Task: estimate the r2SCAN result for Ti4Cr2SiC5 (space group P63/mmc).
Answer: atomic volume 10.5 A^3/atom

Task: estimate the r2SCAN result for Zr2IrSn (space group P21/c) (no spin).
Answer: atomic volume 21.1 A^3/atom

Task: estimate the r2SCAN result for BaZn$_{3}$O$_{4}$ (space group I4/mcm, tetragonal).
Answer: atomic volume 16.8 A^3/atom

Q: What does r²SCAN+rVV10 give for GaHfSbO6 (space group P42nm)?
A: The atomic volume is 11.3 A^3/atom.

Task: estimate the r2SCAN result for Ag$_{3}$InHfO$_{5}$ (space group P31m, trigonal).
Answer: atomic volume 15.0 A^3/atom

Task: estimate the r²SCAN+rVV10 result for Cu5Te2F (space group I-4c2).
Answer: atomic volume 17.0 A^3/atom

Task: estimate the r²SCAN+U result for Ba$_{2}$CuTaO$_{6}$ (space group Fm-3m, cubic).
Answer: atomic volume 13.1 A^3/atom

Q: What does r²SCAN+U give for Ti2GeO3 (space group C2)?
A: The atomic volume is 13.5 A^3/atom.

Q: What does r²SCAN+rVV10 give for AgAsSe3 (space group I4/mmm)?
A: The atomic volume is 23.6 A^3/atom.

Q: What does r2SCAN give for CaIrGe2 (space group Cmcm)?
A: The atomic volume is 19.0 A^3/atom.

Task: estimate the r²SCAN+rVV10 result for Cr2RuS5 (space group P-1).
Answer: atomic volume 16.9 A^3/atom

Task: estimate the r2SCAN result for Cu$_{2}$ZnO$_{2}$ (space group Pna2$_{1}$, orthorhombic).
Answer: atomic volume 12.0 A^3/atom